With DFT (r2SCAN), we obtain for Ta₄Hf₄SiGe₃ (space group Amm2) a computed E_gap of 0.00 eV. Calculations on Pb₃SnSTeSe₂ (space group Pmm2) (-1% [100] uniaxial strain) with DFT (r2SCAN) yield a computed E_gap of 0.43 eV.